DFT results

WZrPdSe<sub>6</sub>, point defect Sb<sub>Se</sub> (site 4 of 6) in a sheet, 1 in every 18 substituted
functional: DFT (LDA)
remark: doubtful: it includes the strain energy of another functional's geometry
ΔE<sub>sub</sub>: 0.8 eV

Pt<sub>2</sub>RbKF<sub>12</sub> (R-3m, #166)
functional: DFT-r2SCAN
ρ: 5.032 g/cc
mean distance to the closest neighbouring atom: 2.026 angstrom
lattice parameter a: 7.589 angstrom
c-axis lattice parameter: 14.74 angstrom
mean interatomic distance between rubidium and its 12 nearest neighbouring atoms: 2.965 angstrom
mean interatomic distance between potassium and its 12 nearest neighbouring atoms: 2.864 angstrom

Rh<sub>8</sub>AgW<sub>3</sub> (P-1, #2), middle impurity pair
functional: vdW-DF3-opt1
remark: doubtful: it includes the strain energy of another functional's geometry
E(pair) − E(isolated defects): -0.083 eV

AgPd<sub>2</sub>Ca<sub>3</sub> (P4/mmm, #123), (110) facet, film 7.5 angstroms in thickness
functional: HISS
remark: doubtful
near-Fermi-level density of states (DOS, window half-width ≈ 0.2 eV): 0.313 states/eV per atom